{"formula": "non-crystalline InGaZnO4", "case": "Ga atom (neighbours O at 1.88, 1.91 and 1.96 Å; H at 1.67 and 1.77 Å; nearest metal Zn at 3.04 Å; 1.67 Å from the defect) at an O vacancy holding two H (charge 0; as two H on metals; the missing O was bonded to 3 In and 1 Ga; nearest metals Ga at 1.7 Å, In at 2.1 Å, In at 2.3 Å, In at 2.6 Å and Zn at 3.4 Å)", "xc": "HSE06 ΔSCF on r²SCAN geometries", "remark": "not checked against measurements; a learned potential made the glass", "Ga 2p BE shift vs. mean Ga BE of the defect-free film [eV]": 0.32}